Calculated properties

Crystal; Symmetry; Theory; Effective mass of electrons [m_0]
barium aluminum tantalate (Ba2AlTaO6); Fm-3m; PBE; 0.88
ScCu2GaO4; P-3m1; PBE; 0.47